Simulation summary

compound	case	theory	remark	log10 of the reaction rate per free site in s⁻¹ from the gas at 1 Torr and 400 °C	log10 of the reaction rate per free site in s⁻¹ from the gas at 1 Torr and 600 °C	log10 of the reaction rate per free site in s⁻¹ from the gas at 1 Torr and 800 °C	log10 of the reaction rate per free site in s⁻¹ from the gas at 1 Torr and 1000 °C	log10[k(400 °C)/s⁻¹], starting from the adsorbed state	log10[k(600 °C)/s⁻¹], starting from the adsorbed state
clean Si(001)-2×1, strained by +3.0% in its plane	reaction Ge2H6(g) → GeH3* + GeH3* (dissociative adsorption; the two halves go to facing atoms of two dimer rows) at whichever two nearby dimer atoms give the lowest path (bare Si and bare Si), 2.51 nm² cell	transition-state theory on rev-vdW-DF2//r2SCAN+rVV10	r2SCAN+rVV10 missed its lab check on barriers; the path was followed in a higher electronic state	2.0	2.0	2.0	2.1	8.4	9.4